Computed values

zinc-blende GaAs (F-43m), Ga on As's site next to a vacancy of As, charge 0, spin 1/2, about C1 symmetry, nucleus: Ga with 4 Ga at 2.41 to 2.58 Å, part of the defect and with the most spin / r²SCAN on HSE06 geometries / local spin population from Voronoi analysis: 0.222 electrons
AlClF* → AlCl* + F* on the Al-terminated D0₂₃ ZrAl3(110) surface / rev-vdW-DF2 / aluminum-fluorine distance in the activated complex (bond being broken): 3.36 Å / abs(ν_imag) at the TS, rigid slab: 67 1/cm / transition-state net Bader charge of the adsorbate: -1.13 e / ZPE difference between transition state and initial state: -0.02 eV
monoclinic HfO2 (P21/c), S on O's site next to Sc on Hf's site, charge 0, spin 1/2, on the O site with 3 Hf at a mean 2.08 Å, about C1 symmetry, nucleus: Hf with 6 O at 2.07 to 2.19 Å and 1 S at 2.44 Å, 2.44 Å from the atom with the most spin / r²SCAN on HSE06 geometries (remark: this charge is never the stable one) / local spin population from Voronoi analysis: -0.003 electrons
AlN, Be–Zn defect pair (Be_Al–Zn_Al), charge +1, spin 3/2, about Cs symmetry, nucleus: Be with 3 N at 1.69 to 1.77 Å, part of the defect, 2.56 Å from the atom with the most spin / r²SCAN on HSE06 geometries (remark: a lower, rearranged state exists; a state with opposed spins is lower; the ground state is unsure) / isotropic ⁹Be HFCC a_iso: 1.64 MHz / axial hyperfine constant (A∥ − a_iso)/2 of the ⁹Be nucleus: 0.32 MHz / ⁹Be quadrupole coupling constant: 1.94 MHz / local spin population from Voronoi analysis: 0.009 electrons
Si(110), with one H on each top Si atom, etch step (*Si)(*SiH)2Si(OCH3) + H2O(g) → (*Si)(*SiH)Si(OCH3)(OH) + *SiH2 (H2O breaking the Si-Si chain bond), 1.25 nm² cell / HSE06-D3(BJ)//r²SCAN+rVV10 (remark: not checked against measurements) / energy change on adsorption of the intact reactant (negative if bound): -0.19 eV / relative energy of the product (separated reactants = 0): 0.40 eV / reaction energy E_rxn of product formation at the best site located, referenced to infinitely separated reactants: 0.32 eV
a single Al adatom on V(110) / transition-state theory on RPBE with PBEsol's prefactor (remark: the same calculation in r2SCAN+rVV10 missed its lab check on barriers; the slab's magnetism may be an artefact) / hopping rate per path in the easiest direction at 25 °C: 8.9e+10 s⁻¹
InAs, Sn on the As site (Sn_As), net charge -1 e / PBEsol (partly with r²SCAN force constants) + T-matrix (remark: not checked against measurements; the defect's scattering is probably a little low; a charged defect's resonance can depend on the cell's size; the host's gap nearly or wholly closes in this functional) / frequency of the lowest phonon-scattering resonance, sharp or broad, determined from scattering phase shifts: 1.3 THz
amorphous Ga2O3, O atom (bonded to 3 Ga; 3.63 Å from the defect) (the higher in shift of 2 such) at an O vacancy (charge +2; the missing O was bonded to 3 Ga; nearest metals Ga at 1.7 Å, Ga at 2.1 Å, Ga at 2.8 Å, Ga at 3.1 Å and Ga at 3.6 Å) / r²SCAN (remark: not checked against measurements; a learned potential made the glass; includes a lasting rearrangement of the glass; without the cell's charged background, about 0.2 eV higher per unit of positive charge; with the core hole its sign may differ) / initial-state O 1s core-level binding energy shift relative to the O average in the defect-free film: 0.91 eV / initial-state O 1s core-level binding energy shift relative to the same atom in the defect-free structure: 0.11 eV
Ta at the coincidence interface of Ru(0001) with N-terminated wurtzite AlN(000-1), one solute atom per 0.76 nm², matched at 4:3 surface cells, rotated by 30°, AlN strained by 0.5% and 0.5% / r²SCAN (remark: not checked against measurements; an idealized interface, with no sites tried inside the AlN) / E_seg^FS, solute from a bulk substitutional site in Ru to the Ru fracture surface (negative = binding): -0.39 eV
polar orthorhombic (Pca21) Hf0.5Zr0.5O2 with Y on 12.5% of the cation sites and Mo on 6.25% of the cation sites, stress-free, one quasi-random Hf13Zr13Y4Mo2O64 cell, lowest unconstrained path found for polarization reversal in 32 formula units / LDA (remark: not checked against measurements; the saddle is unconfirmed) / activation barrier for ferroelectric switching: 23.1 meV per formula unit
ordered In0.25Al0.75As (P-43m), Nb on the Al site (Nb_Al), alloy with ordered site occupancies / r²SCAN with HSE06 band edges / zero-phonon line (ZPL) for electron capture at q = +1: 1.34 eV / lattice reorganization energy λ (e⁻ capture, initial q = +1): 0.11 eV / emission linewidth at 300 K for electron capture by the +1 charge state: 0.18 eV
reactant complex of the gas-phase ligand exchange Rh(hfac)(CO)2 + AlCl3 → RhCl(CO)2 + Al(hfac)Cl2, singlet; hfac: hexafluoroacetylacetonate / r²SCAN-D4//ωB97X-D3(BJ) (remark: not checked against measurements) / enthalpy at 298 K with respect to the infinitely separated reactants: -71.3 kJ/mol
c-BP, Ti in an interstitial position (Ti_i), q = +1, 3 unpaired spins / HSE06 / direction-independent on-site spring constant k of titanium: 30.2 eV/Å²
wurtzite GaN (P63mc), Mn on Ga's site next to P on N's site, charge +1, spin 3/2, about Cs symmetry, nucleus: Ga with 3 N at 1.92 to 1.93 Å and 1 P at 2.25 Å, 3.72 Å from the atom with the most spin, mean of 2 alike / HSE06 / ⁶⁹Ga quadrupole coupling constant: 12.3 MHz / quadrupole asymmetry parameter: 0.48 / local spin population from Voronoi analysis: 0.006 electrons / net s-electron spin within the atom's projector augmented-wave sphere: 0.002 electrons / p-orbital spin population in the atom's PAW sphere: 0.006 electrons / Nd↑ − Nd↓ in the atom's PAW sphere: -0.001 electrons
bimolecular gas-phase insertion step GeH2 + MoO2Cl2 → MoO2(GeH2Cl)Cl / ωB97M-V//ωB97X-D3(BJ) / Eckart tunneling correction factor for the highest transition state at 100 °C: 1 / Eckart tunneling correction factor for the highest transition state at 200 °C: 1 / Eckart tunneling correction factor for the highest transition state at 300 °C: 1 / Eckart tunneling correction factor for the highest transition state at 400 °C: 1
Al (Fm-3m), dissolved La / PBEsol on r²SCAN geometries (remark: the same calculation in r2SCAN missed its lab check on differences between solutes) / equilibrium vacancy-mechanism diffusion activation energy Q, measured from its lowest-energy site: 0.75 eV